CGe₂Sc₂Ti₂ [I4/mmm, #139] | r2SCAN | net magnetic moment 0.2 μB/atom
EuGe₂O₇Y [C2, #5] | r2SCAN | net magnetic moment 0.5 μB/atom
Gd₂Te₄Y [P2/m, #10] | r2SCAN+rVV10 | net magnetic moment 0.0 μB/atom
MoNb₄S₁₀ [R3m, #160] | r2SCAN+rVV10 | net magnetic moment 0.2 μB/atom
Ba₃NbO₉V₂ [Cm, #8] | r2SCAN+U | net magnetic moment 0.0 μB/atom
CuFeZn₃ [P2₁/m, #11] | r2SCAN | net magnetic moment 0.0 μB/atom
O₄Pt₂Rb₃ [Cmcm, #63] | r2SCAN | net magnetic moment 0.0 μB/atom
MgScY₂ [P4mm, #99] | r2SCAN | net magnetic moment 0.0 μB/atom